Task: estimate the GGA-PBEsol result for Mg2Si2P3Sb (C2) (remark: doubtful).
Answer: mean electronic relative permittivity 10.31 and long-wavelength refractive index (mean over directions) 3.211

Task: estimate the r2SCAN+D4 result for CdRb3H5 (I4/mcm) (+2.4% biaxial strain in the (001) plane).
Answer: mean electronic relative permittivity 2.864, long-wavelength refractive index (mean over directions) 1.692 and birefringence (extraordinary less ordinary index) 0.020

Task: estimate the r2SCAN meta-GGA result for PtPdTi2Ge2 (P-4m2) (remark: doubtful).
Answer: mean electronic relative permittivity 18.68 and long-wavelength refractive index (mean over directions) 4.322

Q: What does r2SCAN+D3(BJ) give for Sr2H3Br (P-3m1)?
A: The mean electronic relative permittivity is 3.930, the long-wavelength refractive index (mean over directions) is 1.982 and the birefringence (extraordinary less ordinary index) is -0.076.

Task: estimate the GGA-PBEsol result for Ca2AgGaTe4 (I-42m) (remark: doubtful).
Answer: mean electronic relative permittivity 7.003 and long-wavelength refractive index (mean over directions) 2.646

Task: estimate the GGA-PBEsol result for SrCaAl2Si2O8F2 (C2).
Answer: mean electronic relative permittivity 2.975 and long-wavelength refractive index (mean over directions) 1.725

Task: estimate the GGA-PBEsol result for Be2Si2As3P (C2) (remark: doubtful).
Answer: mean electronic relative permittivity 10.65 and long-wavelength refractive index (mean over directions) 3.264

Task: estimate the GGA-PBEsol result for Bi2Li9Sb (Immm) (remark: doubtful).
Answer: mean electronic relative permittivity 11.61 and long-wavelength refractive index (mean over directions) 3.407

Task: estimate the r2SCAN+D3(BJ)-ATM result for CaO3 (Aea2).
Answer: mean electronic relative permittivity 3.021 and long-wavelength refractive index (mean over directions) 1.738

Q: What does r2SCAN+D3(BJ)-ATM give for Na2AgBr3 (I4/mmm)?
A: The mean electronic relative permittivity is 3.458, the long-wavelength refractive index (mean over directions) is 1.859 and the birefringence (extraordinary less ordinary index) is -0.043.

Task: estimate the SOGGA result for Ag3NbSe2Te2 (Cmm2).
Answer: mean electronic relative permittivity 6.629 and long-wavelength refractive index (mean over directions) 2.575

Task: estimate the r2SCAN+D4 result for NaH3N3C3O3Cl (R3m) (-2.25% biaxial strain in the (0001) plane, other dimensions held).
Answer: mean electronic relative permittivity 2.378, long-wavelength refractive index (mean over directions) 1.542 and birefringence (extraordinary less ordinary index) -0.240

Task: estimate the N12 result for ordered Sn0.75Ge0.25O2 (P-4m2) (+2% biaxial strain in the (110) plane, other dimensions held).
Answer: mean electronic relative permittivity 4.215 and long-wavelength refractive index (mean over directions) 2.053

Task: estimate the GGA-PBEsol result for HfBa2S4 (I4/mmm) (-0.75% biaxial strain in the (001) plane) (remark: doubtful).
Answer: mean electronic relative permittivity 7.439 and long-wavelength refractive index (mean over directions) 2.727

Task: estimate the r2SCAN meta-GGA result for Li2MgBrCl3 (Amm2).
Answer: mean electronic relative permittivity 2.859 and long-wavelength refractive index (mean over directions) 1.691

Task: estimate the r2SCAN meta-GGA result for strontium indate (Cmcm).
Answer: mean electronic relative permittivity 4.299 and long-wavelength refractive index (mean over directions) 2.073

Task: estimate the GGA-PBEsol result for Cd2Ba2O2SeTe (P3m1) (on the lattice of Ba2Zn2O2SeTe) (remark: doubtful).
Answer: mean electronic relative permittivity 6.092 and long-wavelength refractive index (mean over directions) 2.468

Q: What does r2SCAN meta-GGA give for Ba2SrPbTe4 (P2/m)?
A: The mean electronic relative permittivity is 6.856 and the long-wavelength refractive index (mean over directions) is 2.619.

Task: estimate the r2SCAN meta-GGA result for HfSnGe2O7 (C2).
Answer: mean electronic relative permittivity 4.135 and long-wavelength refractive index (mean over directions) 2.034

Task: estimate the GGA-PBEsol result for Zn3Be3Se5Te (P3m1) (remark: doubtful).
Answer: mean electronic relative permittivity 6.988 and long-wavelength refractive index (mean over directions) 2.643

Task: estimate the PBEsol+U result for Zn2PBr (I-42d).
Answer: mean electronic relative permittivity 6.373, long-wavelength refractive index (mean over directions) 2.525 and birefringence (extraordinary less ordinary index) 0.041

Task: estimate the r2SCAN+D3(BJ)-ATM result for NbTaZn4N6 (Cm).
Answer: mean electronic relative permittivity 6.654 and long-wavelength refractive index (mean over directions) 2.580

Task: estimate the EV93 result for Zn2K3RbAs2H2 (Pm) (-3.6% uniaxial strain along [001]).
Answer: mean electronic relative permittivity 5.198 and long-wavelength refractive index (mean over directions) 2.280

Q: What does GGA-PBEsol give for AlInAg2SeS3 (P1) (remark: doubtful)?
A: The mean electronic relative permittivity is 7.473 and the long-wavelength refractive index (mean over directions) is 2.734.

Q: What does GGA-PBEsol give for WBaSe4 (I41/amd) (+2% biaxial strain in the (001) plane) (remark: doubtful)?
A: The mean electronic relative permittivity is 5.644 and the long-wavelength refractive index (mean over directions) is 2.376.

Q: What does r2SCAN+D4 give for coesite (silica) (C2/c) (-1% biaxial strain in the (010) plane)?
A: The mean electronic relative permittivity is 2.552 and the long-wavelength refractive index (mean over directions) is 1.597.
In experiments on unstrained SiO2 (coesite, C2/c), the refractive index is 1.6 (at 589 nm). In experiments on unstrained SiO2 (phase not stated), the electronic permittivity is 2.37.

Task: estimate the GGA-PBEsol result for lanthanum diselenide (Immm) (remark: doubtful).
Answer: mean electronic relative permittivity 7.863 and long-wavelength refractive index (mean over directions) 2.804

Q: What does r2SCAN+D3(BJ)-ATM give for Mg2GeSiSb4 (I-4) (remark: doubtful)?
A: The mean electronic relative permittivity is 11.94 and the long-wavelength refractive index (mean over directions) is 3.455.

Task: estimate the r2SCAN+D3(BJ) result for AlZnAsO (Pca21) (remark: doubtful).
Answer: mean electronic relative permittivity 7.413 and long-wavelength refractive index (mean over directions) 2.723

Q: What does r2SCAN+D3(BJ)-ATM give for MgLu2SiO6 (I4/m)?
A: The mean electronic relative permittivity is 4.003, the long-wavelength refractive index (mean over directions) is 2.001 and the birefringence (extraordinary less ordinary index) is 0.098.

Q: What does r2SCAN meta-GGA give for lead hafnate (R3c)?
A: The mean electronic relative permittivity is 5.420, the long-wavelength refractive index (mean over directions) is 2.328 and the birefringence (extraordinary less ordinary index) is -0.037.

Task: estimate the DFT-LDA result for Cs2NaIrCl6 (Fm-3m) (remark: doubtful).
Answer: mean electronic relative permittivity 3.362 and long-wavelength refractive index (mean over directions) 1.833